DFT results

Sc2O3 (scandium oxide) (space group Pna21) was studied in HSE06, where its theoretical band gap equals 6.0 eV. When Sc2O3 (Ia-3) is measured, the band gap is 5.7 eV.
PtSe4 (space group P21/c) was studied in r2SCAN+D4, where its shear modulus equals 19 GPa and its E equals 48 GPa.